Computed values

| crystal | space group | method | cell volume per atom [Å³ per atom] |
|---|---|---|---|
| Gd2RuPt | P4/mmm | r2SCAN+rVV10 | 20.5 |
| Ho2O6S | C2/c | r2SCAN+rVV10 | 11.4 |